Calculated properties

The (100) surface of Pb5SSe4 (space group Immm) (8.7 Å film) was studied in rSCAN, where its electron affinity χ equals 3.65 eV.
Within PBE+D3(BJ), a (0001)-oriented beta-trisilicon tetranitride surface (7.3 Å slab) is found to have an electron affinity χ of 3.73 eV. In the lab, Si3N4 (amorphous) shows an electron affinity of 2.1 eV.